Computed values

r²SCAN+rVV10 run on Pnma La2TiO5(100) on I-42d CuInS2(110), fit 2 finished: ideal work of separation = 1.32 J/m2, shortest film–substrate distance = 2.02 Å, interface dipole = -1.60 eV
r²SCAN+rVV10 run on cubic TiN(100)/marcasite-type OsSb₂(101) interface finished: shortest film–substrate distance = 2.12 Å, interface dipole = -1.92 eV
r²SCAN+rVV10 run on ZnH₄C₄O₄ (C2/c) finished: bulk elastic modulus = 25 GPa
r²SCAN+rVV10 run on tetragonal AgYTe₂(001)/bixbyite Lu₂O₃(100) interface finished: ideal work of separation = 1.60 J/m2, shortest film–substrate distance = 2.10 Å, interface dipole = 0.553 eV
r²SCAN+rVV10 run on C2/c SrGeO3(10-1) on C2/c Ta2O5(111) finished: ideal work of separation = 1.20 J/m2, shortest film–substrate distance = 1.90 Å, interface dipole = -0.774 eV
HSE06 with r²SCAN's spin-orbit shift run on bilayer with Bi₂Te₂S on top of In2Se3-tet finished: calculated band gap Eg of In₂Se₃-tet = 1.50 eV
r²SCAN+rVV10 with HSE06 band edges run on cubic InP(111)B/rhombohedral Sb₂Te₂Se(0001) interface finished: valence band step from Sb₂Te₂Se to InP = 0.00560 eV, conduction band step from Sb₂Te₂Se to InP = 1.18 eV
r²SCAN+rVV10 run on Cu₃Au(111) deposited on TaC(001) finished: ideal work of separation = 2.17 J/m2, adhesion work (no more than twice the surface energy of the metal) = 2.17 J/m2, Young–Dupré contact angle = 70.4 °, metal–substrate distance = 2.31 Å
r²SCAN+rVV10 with HSE06 band edges run on fcc Cu(111)/orthorhombic SrN₆(001), lattice match 4 (remark: this method failed a lab check: a barrier's change between two metals on one substrate) finished: n-type Schottky barrier height = 1.84 eV, p-type Schottky barrier height = 3.08 eV
r²SCAN+rVV10 run on rhombohedral RbIO₃(112̄0)/orthorhombic Sr₂Ta₂O₇(010) interface, lattice match 2 finished: ideal work of separation = 0.565 J/m2, shortest film–substrate distance = 2.47 Å, interface dipole = -0.0273 eV
r²SCAN+rVV10 run on orthorhombic Ge₂ON₂(110)/tetragonal Ca₃BN₃(110) interface finished: ideal work of separation = 1.98 J/m2, shortest film–substrate distance = 1.83 Å, interface dipole = 2.16 eV
r²SCAN+rVV10 with HSE06 band edges run on cubic SrZrO₃(100)/cubic CsF(100) interface finished: valence band step from CsF to SrZrO₃ = 2.43 eV, conduction band step from CsF to SrZrO₃ = -0.0676 eV
r²SCAN+rVV10 run on ZrS₃ monolayer contacted by CoSi₂(111) finished: Wad (unrelaxed) = 0.331 J/m2, interlayer spacing at the contact = 3.23 Å, contact work function = 5.26 eV, VL shift on addition of the two-dimensional layer = -0.274 eV
r²SCAN+rVV10 run on hexagonal NbSe₂(0001)/SiO₂(110) [I4̄2d] interface (remark: this method failed a lab check: work of separation) finished: ideal work of separation = 0.537 J/m2
r²SCAN+rVV10 with HSE06 band edges run on P212121 BaGeO3(001) on F-43m GaP(110) finished: valence band step from GaP to BaGeO₃ = -3.36 eV, conduction band step from GaP to BaGeO₃ = -0.0642 eV
r²SCAN+rVV10 run on wolframite-type InNbO₄(010)/orthorhombic Si₂N₂O(110) interface finished: ideal work of separation = 2.71 J/m2, shortest film–substrate distance = 1.68 Å, interface dipole = -1.58 eV
r²SCAN+rVV10 run on cubic TmAu(111)/rhombohedral Al₂O₃(0001) interface finished: shortest film–substrate distance = 2.38 Å, interface dipole = 0.319 eV
r²SCAN+rVV10 with HSE06 band edges run on WSe₂ monolayer contacted by Ru(101̄1) (remark: this method failed a lab check: a barrier's change between two contacts, against spectra) finished: n-type Schottky barrier height = 0.887 eV, p-type Schottky barrier height = 0.863 eV
r²SCAN+rVV10 run on trigonal BaMg₂As₂(101̄1)/TiO₂(100) [P4₂/mnm] interface finished: ideal work of separation = 0.657 J/m2, shortest film–substrate distance = 2.01 Å, interface dipole = -1.52 eV
r²SCAN+rVV10 run on hexagonal V₂AlC(0001)/orthorhombic NbB(001) interface finished: ideal work of separation = 4.54 J/m2, shortest film–substrate distance = 2.16 Å, contact potential = 1.44 eV
r²SCAN+rVV10 run on P63/mmc Be(0001) on Fm-3m TiC(100) finished: ideal work of separation = 2.42 J/m2, shortest film–substrate distance = 1.78 Å, contact potential = 0.788 eV
r²SCAN+rVV10 run on monoclinic La₂Si₂O₇(011)/cubic SiGe(110) interface finished: ideal work of separation = 0.773 J/m2, shortest film–substrate distance = 1.70 Å, interface dipole = -2.27 eV
r²SCAN+rVV10 run on hexagonal MoP(101̄1)/ζ-Fe2N-type W₂C(101) interface finished: ideal work of separation = 4.19 J/m2, shortest film–substrate distance = 2.20 Å, contact potential = -0.0680 eV
r²SCAN+rVV10 run on A15 W(100)/hexagonal AlN(101̄0) interface finished: shortest film–substrate distance = 2.08 Å, interface dipole = 1.36 eV